Simulation summary

- monoclinic HfO2, substitutional strontium impurity at the hafnium site complexed with a substitutional niobium impurity at the hafnium site, charge -2, spin 1/2, about C1 symmetry, nucleus: Nb with 7 O at 1.93 to 2.32 Å, part of the defect and with the most spin: DD-PBE0 on HSE06 geometries (remark: transition-metal guests' couplings missed their lab check; the orbital term is left out, and may be large) dipolar ⁹³Nb hyperfine coupling T (A∥ = A_iso + 2T) -101 MHz